DFT results

At the WC level, Li5AgCl6 in P-3m1 shows a harmonic mean of the directional hole effective masses of 3.469 m₀.
At the DFT-LDA level, TaZr2N3 in I4/mmm shows an average DOS within approximately ±0.2 eV of the Fermi level of 0.361 states/eV per atom.
At the DFT-LDA level, a 2D sheet of Ge4SSeTe2 shows an E_vac − E_CBM of 3.95 eV.
At the PBE0 level, LiMnO2 in P2/c (at 6 GPa) shows a net magnetization of 0.00 μ_B/atom.
At the r2SCAN meta-GGA level, ScCdInO4 in Imma shows a CBM effective mass of 0.28 m₀.
According to r2SCAN+rVV10, Sr2MnFeO6 in P4/mmm (+1.5% biaxial strain in the (001) plane) has a net magnetization of 0.70 μ_B/atom.
According to PET-MAD-S 1.6 (machine-learned potential), Li2AgHF2 in P-3m1 has a volume of 10.1 Å³ per atom.
According to PET-OMat-S (machine-learned potential), Zn2SSe in P3m1 (+1.5% biaxial strain in the (0001) plane) has a strain energy Es of 3.874 meV per atom and a mean in-plane stress σ∥ (positive = tensile) of 1.845 GPa.
At the PET-OMat-S (machine-learned potential) level, SnSi3Ge4 in P-43m shows a lowest optical phonon frequency at Γ (imaginary shown as negative) of 70.11 cm-1.
According to DFT (PBEsol), ScGaAl6N8 in C2/m (+1.5% biaxial strain in the (100) plane, other dimensions held) has a CBM effective mass of 0.68 m₀.
According to AM05, NbRh in P4/mmm has an average DOS within approximately ±0.2 eV of the Fermi level of 0.805 states/eV per atom, a mean carrier speed at the Fermi energy of 6.174 10⁵ m/s, an orientationally averaged unscreened plasma frequency of 7.742 eV, an in-plane Drude plasma frequency of 7.682 eV, a ħω_p,c of 7.862 eV and a ρ × λ (directional average) of 5.624 10⁻¹⁶ Ω m².
At the DFT (PBE) level, ScCu2 in I4/mmm shows a calculated E_gap of 0.00 eV.
At the DFT (PBE) level, MgSnSi2O7 in C2 (applied [001]–[010] shear of +2.25%) shows a CBM effective mass of 0.45 m₀.
According to PET-OMAD-S (machine-learned potential), Mg2Ni3O8 in P6_3mc has a lowest optical phonon frequency at Γ (imaginary shown as negative) of 87.63 cm-1.
At the DFT (PBEsol) level, NaGaH4 in P42/nmc shows a lowest optical phonon frequency at Γ (imaginary shown as negative) of -304.3 cm-1.
According to r2SCAN meta-GGA, caesium dihydrogen phosphate in P2_1/m (-4.5% [001] uniaxial strain) has a calculated E_gap of 6.06 eV.